Computed values

Task: estimate the ωB97M-V//ωB97X-D3(BJ) result for the gas-phase dissociation NiF(dmap)⁻ → Ni(dmap) + F⁻ (dmap: 1-dimethylamino-2-propoxo) (remark: not checked against measurements).
Answer: reaction energy for dissociation at 0 K 2.75 eV

Task: estimate the ωB97M-V//ωB97X-D3(BJ) result for the gas-phase dissociation Ru(CO)2(PMe3)⁺ → Ru(CO)(PMe3)⁺ + CO (remark: not checked against measurements; far from the other functionals).
Answer: reaction energy for dissociation at 0 K 1.40 eV

Task: estimate the ωB97M-V//ωB97X-D3(BJ) result for the gas-phase dissociation InMe(dmp)⁺ → InMe + dmp⁺ (rearranged) (dmp: 3-dimethylaminopropyl) (remark: not checked against measurements).
Answer: reaction energy for dissociation at 0 K 1.58 eV

Task: estimate the ωB97M-V//ωB97X-D3(BJ) result for the gas-phase dissociation Al(SH)2⁺ → Al(SH)⁺ + SH (remark: not checked against measurements).
Answer: reaction energy for dissociation at 0 K 3.65 eV

Q: What does ωB97M-V//ωB97X-D3(BJ) give for the gas-phase dissociation Mo(cod)⁺ → Mo⁺ + cod (cod: 1,5-cyclooctadiene) (remark: not checked against measurements; far from the other functionals; a ground state's spin is unsure)?
A: The reaction energy for dissociation at 0 K is 2.42 eV.

Q: What does ωB97M-V//ωB97X-D3(BJ) give for the gas-phase dissociation dmamp⁺ (rearranged) → (CH3)2NCH2C(O)CH3 + CH3⁺ (parent molecule: 1-dimethylamino-2-methyl-2-propoxyl radical) (remark: not checked against measurements)?
A: The reaction energy for dissociation at 0 K is 5.27 eV.

Q: What does ωB97M-V//ωB97X-D3(BJ) give for the gas-phase dissociation Ru(C6H6)(chd)⁺ → Ru(C6H6) + chd⁺ (chd: 1,3-cyclohexadiene) (remark: not checked against measurements; the double hybrid and the other functionals disagree)?
A: The reaction energy for dissociation at 0 K is 5.15 eV.

Task: estimate the ωB97M-V//ωB97X-D3(BJ) result for the gas-phase dissociation MoF3⁻ → MoF2 + F⁻ (remark: not checked against measurements; a ground state's spin is unsure).
Answer: reaction energy for dissociation at 0 K 3.30 eV

Q: What does ωB97M-V//ωB97X-D3(BJ) give for the gas-phase dissociation IrCp(CO)(CNMe)⁺ → IrCp(CNMe)⁺ + CO (CNMe: methyl isocyanide) (remark: not checked against measurements; far from the other functionals)?
A: The reaction energy for dissociation at 0 K is 2.33 eV.

Task: estimate the ωB97M-V//ωB97X-D3(BJ) result for the gas-phase dissociation CH2BrI⁻ (in loosely held pieces) → CH2Br + I⁻ (remark: not checked against measurements).
Answer: reaction energy for dissociation at 0 K 0.28 eV

Task: estimate the ωB97M-V//ωB97X-D3(BJ) result for the gas-phase dissociation Sn(iPr)(NMe2)3⁻ → Sn(iPr)(NMe2)2⁻ + NMe2 (remark: not checked against measurements).
Answer: reaction energy for dissociation at 0 K 0.54 eV

Q: What does ωB97M-V//ωB97X-D3(BJ) give for the gas-phase dissociation CHFCl⁺ → CFCl + H⁺ (remark: not checked against measurements)?
A: The reaction energy for dissociation at 0 K is 8.28 eV.

Q: What does ωB97M-V//ωB97X-D3(BJ) give for the gas-phase dissociation As(vinyl)2⁺ → As(vinyl)⁺ + C2H3 (remark: not checked against measurements)?
A: The reaction energy for dissociation at 0 K is 3.92 eV.

Task: estimate the ωB97M-V//ωB97X-D3(BJ) result for anion dissociation (MnI(CO)5⁻ → Mn(CO)5 + I⁻, gas phase) (remark: not checked against measurements).
Answer: reaction energy for dissociation at 0 K 0.86 eV

Task: estimate the ωB97M-V//ωB97X-D3(BJ) result for the gas-phase dissociation Zr(CF3)Cl3⁺ (rearranged) → ZrCl3 + CF3⁺ (remark: not checked against measurements).
Answer: reaction energy for dissociation at 0 K 2.08 eV

Q: What does ωB97M-V//ωB97X-D3(BJ) give for the gas-phase dissociation La(SH)3⁺ → La(SH)2⁺ + SH (remark: not checked against measurements)?
A: The reaction energy for dissociation at 0 K is 1.29 eV.